Pb3Sn2Se4Te [R3m], +4.5% shear strain between [0001] and [1-100] / r2SCAN / calculated smallest direct gap 0.350 eV
HfNb2C [Cmmm] / HSE06 (remark: doubtful: it includes the strain energy of another functional's geometry) / formation energy -0.50 eV per atom
InGaAl4N6 [Cm, #8] / PET-OMat-S (machine-learned potential) / shear modulus (Hill average) 101.9 GPa / Young's modulus (Hill average) 255.3 GPa / Poisson's ratio (Hill average) 0.253 / Vickers hardness (empirical estimate) 15.38 GPa / longitudinal speed of sound in a polycrystal 8.292 km/s / transverse speed of sound in a polycrystal 4.768 km/s
SnSSe [I41md, #109], under uniaxial strain of +1.5% in the [110] direction / r2SCAN / lattice constant a 7.596 Å / lattice constant c 10.64 Å / density 4.970 g/cm³ / mean distance to the nearest neighbour 2.623 Å / shortest distance from S to its first shell of neighbours 2.589 Å / longest distance from S to its first shell of neighbours 2.612 Å